First-principles data

DFT-r2SCAN gives a substitutional S impurity at the Br site in rhombohedral SnZrBr6 (R-3, no. 148) (1 of 24 replaced) a calculated widest gap near the Fermi level of 1.233 eV and a calculated gap between filled and empty levels of 0.000 eV. DFT-HSE06 predicts that rhombohedral Ti2CSb (11-20) (R-3m, no. 166) (film 9.6 angstroms in thickness) has a density of states within about 0.2 eV of the Fermi level of 0.426 states/eV per atom. DFT-HSE06 gives a substitutional P impurity at the S site (site 3 of 3) in monoclinic Ba6PtS5 (C2/m, no. 12) (1 of 15 replaced) a calculated widest gap near the Fermi level of 1.341 eV, a calculated gap between filled and empty levels of 1.305 eV, a net spin moment of the cell of 1 μB and a largest spin moment on one atom of 0.624 μB. DFT-r2SCAN gives a substitutional Cd impurity at the Zn site (site 1 of 3) in rhombohedral Sc2Zn3O6 (R3m, no. 160) (1 of 9 replaced) a lattice constant a of 3.345 Å, a lattice constant c of 42.03 Å, a mean distance from the doped site to its 4 nearest neighbours of 2.204 Å and a change in volume per atom of 1.661 %. DFT (LDA) predicts that a sheet of Nb3VTe8 (remark: not the ground state) has a density of states within about 0.4 eV of the Fermi level of 0.637 states/eV per atom, a spin polarisation near the Fermi level of 0.72 % and a largest spin moment on one atom of 1.291 μB. r²SCAN+D3(BJ)+SOC predicts that trigonal LiLuSTe (11-20) (P3m1, no. 156) (film 10.2 angstroms in thickness) has an ionization energy of 5.17 eV. DFT-PBEsol predicts that a substitutional Si impurity at the Bi site in trigonal Hf3Zr3ZnBi2 (P31m, no. 157) (1 of 12 replaced) has a substitution energy of -0.72 eV. DFT (LDA) gives tetragonal BaAl2Te4 (100) (P4/nbm, no. 125) (film 16.9 angstroms in thickness) a calculated smallest direct gap of 1.747 eV. HSE12+SOC predicts that orthorhombic Ag3AuS2 (Ibam, no. 72) has a calculated band gap of 2.00 eV. DFT-PBEsol predicts that Pt substituting for Cd in CdCN2 (R-3m) (1 in 16) has a net spin moment of the cell of 2 μB and a largest spin moment on one atom of 0.989 μB. DFT-PBEsol predicts that a neutral Te vacancy (site 6 of 8) in monoclinic SnGeTe2 (Cm, no. 8) (48-atom supercell, referenced to the pure elements) has a defect formation energy of 2.13 eV. mBEEF predicts that a substitutional Pb impurity at the In site (next to 2 As and 2 P) in monoclinic In2Ga4PAs5 (Cm, no. 8) (1 of 6 replaced) (remark: doubtful: it includes the strain energy of another functional's geometry) has a substitution energy of 1.52 eV. PET-OMat-S (machine-learned potential) gives Ga substituting for Cd (site 2 of 4) in Cd4GeSe6 (Cc) (1 in 16) a substitution energy of 0.46 eV. DFT-PBEsol gives a neutral Si-on-Pd antisite in Ba2Pd6SiAs (R-3m) (30-atom cell) a mean outward shift of the defect site's first shell of neighbours of -0.162 Å and a largest shift of a host atom of 0.311 Å. DFT-PBEsol predicts that tetragonal Ti2Co2In (P4/mbm, no. 127) (remark: without LO-TO splitting) has a top optical phonon of 285 cm-1. MS0 gives a substitutional Br impurity at the O site (6-fold site) in tetragonal SrTiO3 (I4/mcm, no. 140) (1 of 24 replaced) (remark: doubtful: it includes the strain energy of another functional's geometry) a substitution energy of 5.86 eV. DFT-PBEsol gives monoclinic ZrTiN (010) (C2/m, no. 12) (film 7.9 angstroms in thickness) a density of states within about 0.2 eV of the Fermi level of 0.859 states/eV per atom. DFT-r2SCAN predicts that neutral Rh on the Ti site in cubic TiRh7 (Fm-3m, no. 225) (calculated in a cell of 32 atoms) has a density of states within about 0.4 eV of the Fermi level of 1.067 states/eV per atom. DFT-PBEsol gives a neutral Pd vacancy in cubic Ti2MoPd (Fm-3m, no. 225) (32-atom supercell, referenced to the pure elements) a defect formation energy of 3.51 eV. r²SCAN+D3(BJ)-ATM predicts that a neutral Se vacancy in a sheet of ScSeCl (36-atom cell) has a work function of 4.57 eV. DFT-r2SCAN predicts that monoclinic Pd8Cu3 (001) (C2/m, no. 12) (film 9.4 angstroms in thickness) has a density of states within about 0.2 eV of the Fermi level of 1.351 states/eV per atom. DFT-r2SCAN predicts that neutral H at an interstitial site in tetragonal YCu6Ge2 (P4/mmm, no. 123) (calculated in a cell of 36 atoms) has a density of states within about 0.4 eV of the Fermi level of 0.287 states/eV per atom. DFT-PBEsol gives orthorhombic In2GaAs3 (100) (Cmc2_1, no. 36) (film 12.3 angstroms in thickness) an ionization energy of 4.94 eV. HISS gives a (100)-oriented slab of K2NaScF6 (roughly 12 Å in thickness, outermost F sites occupied by Cl) an electron affinity of 2.50 eV.